Calculations on the reaction P-O + NH3 → P-NH2 + H-O of one molecule with one P-O bond in Si₂₈B₆P₄O₇₅ model of BPSG with three B and two P for every 14 Si (at a representative 1.57 Å P–O bond, attacked P coordinated by 4 O, leaving O by 1 P and 1 Si, P–O–Si angle 138°) with r²SCAN+rVV10 (remark: the glass is a bond-switching model; other bonds change too) yield a zero-point correction to the energy of the molecule beside the bond before it reacts (relative to the free gas and the empty glass) of 0.19 eV.